Calculated properties

compound  space group  theory  result
Pd2CrO6  P-1  r2SCAN+rVV10  net magnetization 0.23 T
KNa$_4$Ag$_3$F$_{12}$  Im$\bar{3}$  DFT (r2SCAN)  net magnetization 0.083 T; spin polarization at the Fermi level 100 %
Ba2MnScTe5  Cmc21  r2SCAN+rVV10  net magnetization 0.15 T; spin polarization at the Fermi level 100 %
Ni$_6$Cu$_3$Zn  Cm  DFT (r2SCAN)  net magnetization 0.30 T; spin polarization at the Fermi level -53 %
Cl6CsKNp  P-31c  r2SCAN+U  net magnetization 0.11 T
Fr$_2$NaCeI$_6$  Fm$\bar{3}$m  r2SCAN+U  net magnetization 0.024 T
Cu6ZnO8  Fm-3m  DFT (r2SCAN)  net magnetization 0.12 T; spin polarization at the Fermi level 51 %
pseudo-hollandite TlCr$_5$Se$_8$  -  DFT (r2SCAN)  net magnetization 0.57 T
Ti$_6$Ni$_5$Rh  C2/m  DFT (r2SCAN)  net magnetization 0.15 T; spin polarization at the Fermi level 31 %
TiTaCo  Fmmm  DFT (r2SCAN)  net magnetization 0.052 T; spin polarization at the Fermi level -10 %
Tl$_2$Zn$_3$RhF$_{12}$  C2/m  DFT (r2SCAN)  net magnetization 0.040 T
MnPt9Ga2  P4/mmm  DFT (r2SCAN)  net magnetization 0.30 T; spin polarization at the Fermi level 19 %
UNI  P4/nmm  r2SCAN+rVV10  net magnetization 0.32 T; spin polarization at the Fermi level 100 %
FeNi$_6$Sn  P$\bar{6}$m2  DFT (r2SCAN)  net magnetization 0.75 T; spin polarization at the Fermi level -56 %
Ba$_2$Ag$_5$AmS$_6$  C2/m  DFT (r2SCAN)  net magnetization 0.21 T; spin polarization at the Fermi level 100 %
NiPt$_2$Cu$_5$  Pbam  DFT (r2SCAN)  net magnetization 0.094 T; spin polarization at the Fermi level -19 %